Simulation summary

cyclo[C(CH(CH3)2)CH2CH2C(CH3)CHCH](ads) → cyclo[C(CH(CH3)2)CHCH2C(CH3)CHCH](ads) + H(ads) on Ru(0001); optB88-vdW//rev-vdW-DF2 (remark: not checked against measurements); energy change of the surface reaction, each species adsorbed on its own -0.78 eV
H-transfer step from adsorbed CCHCHCHCCHO to the Mo(111) surface, CCHCHCHCCHO* → CCCHCHCCHO* + H*; rev-vdW-DF2 (remark: not checked against measurements); energy change of the surface reaction, each species adsorbed on its own -0.70 eV